Computed values

## La<sub>2</sub>Cu<sub>2</sub>AlGa<sub>5</sub> (space group Amm2), +2.4% uniaxial strain along [001]
r2SCAN+D3(BJ)-ATM results
calculated band-gap energy: 0.00 eV

## MnIr<sub>4</sub>Ge<sub>6</sub> (space group I-42m)
hybrid DFT (HSE06) results
remark: not the ground state
calculated band-gap energy: 0.00 eV